We ran HISS on the (110) surface of NbPdGa [I4mm] (12.3 Å film) and found that its work function is 4.32 eV. We ran optB86b-vdW on a (101̄1) slab of MnSn intermetallic [P6/mmm, #191] (film 4.2 angstroms in thickness) and found that its work function is 4.18 eV. We ran r2SCAN on a (110) slab of ScRuIn intermetallic [I4mm, #107] (film 4.7 angstroms in thickness) and found that its work function is 4.11 eV. We ran PBEsol on Nb₂Hf₃C₃N₂(110) [I4/mmm, #139] (film 9.0 angstroms in thickness) and found that its work function is 3.11 eV. We ran r2SCAN on a (110) slab of Fe₂Ir₃Zn intermetallic [P4/mmm, #123] (film 7.6 angstroms in thickness) (remark: doubtful) and found that its work function is 4.97 eV. We ran HSE12s on a sheet of Zr3TiTe8 [R-3m] (2 layers) and found that its work function is 5.00 eV. When a (112̄0) slab of CuSnSb (copper tin antimonide) [P3m1, #156] (film 8.1 angstroms in thickness) is calculated with PBEsol, the work function is 4.42 eV. When a (101̄0) slab of Ti₆PtTe₂ (titanium platinum telluride) [P6̄2m, #189] (film 6.2 angstroms in thickness) is calculated with r2SCAN, the work function is 3.72 eV.